First-principles data

N12 run on Au2CdSiTe4 [I-42m] finished: heat of formation = -0.1 eV atom⁻¹
DFT-PBEsol run on LaNi2B2C [I4/mmm] finished: calculated energy gap = 0.0 eV
PBEsol+U run on CaSi2 [P6/mmm], using the BaSi2 cell parameters (remark: doubtful) finished: mean magnitude of the group velocity on the Fermi surface = 7.492 10⁵ m/s
DFT-r2SCAN run on PbCaS2 [R-3m] finished: direction-averaged hole mass mh (harmonic mean) = 0.345 m_0